compound & case & functional & result \\
\hline
Si(111) with one H on each top Si atom & etch step Cl2(g) → Cl (on a further Si) + Cl (on a further Si), with the surface's Si-Si and Si-Si and Si-H parted (the first reaction of Cl2 near the Si-Si back bond of (*Si)2SiCl2; once the site has reacted with 1 HCl), 1.15 nm^2 surface supercell & r2SCAN+rVV10 & zero-point correction to the activation barrier from the adsorbed state -0.04 eV; zero-point correction to the apparent activation barrier, measured from the separated reactants -0.03 eV; zero-point energy correction to the pre-reaction adsorption energy 0.01 eV; ZPE(product) − ZPE(separated reactants) 0.01 eV \\
hydroxylated (101) surface of α-cristobalite SiO$_2$, 4.9 OH nm⁻², all single silanols & reaction O-HfBr3* + H2O → O-HfBr2(OH)* + HBr (co-reactant's ligand exchange; following O-H* + HfBr4 → O-HfBr3* + HBr; the grafted Hf is bonded to one O and one OH of the surface), periodic surface cell, 1.63 nm² & r2SCAN+rVV10 & zero-point energy correction to the activation energy from the adsorbed state -0.16 eV; ΔZPE of the transition state relative to the separated reactants -0.06 eV; ΔZPE_ads before reaction 0.10 eV; ZPE correction to the reaction energy, separated reactants → separated products -0.08 eV \\